Computed values

1. YNbB4 (P6/mmm, no. 191): r2SCAN resistivity–mean free path product along the worst axis 30.9 ×10⁻¹⁶ Ω m²